Formula	Symmetry	Theory	Remark	ΔHf [eV/atom]
WHf2SiO8	Imm2	PBEsol	-	-2.85
InGaPSb	P3m1	PBE	-	-0.14
W2S3Se	Pm	PBE+D3(BJ)	-	-0.86
PbSi3C2Ge2	P3m1	LDA	doubtful: it includes the strain energy of another functional's geometry	0.22
LaPb2NbO6	Pmm2	r2SCAN	-	-2.44
Ba2Ti2O5S	Pmm2	MACE-MPA-0 (machine-learned potential)	-	-2.83
IrPt3Ni4Si8	Pm	PBE	doubtful: it includes the strain energy of another functional's geometry	-0.54
In2SbP	P-4m2	PBE+D3(BJ)	-	-0.06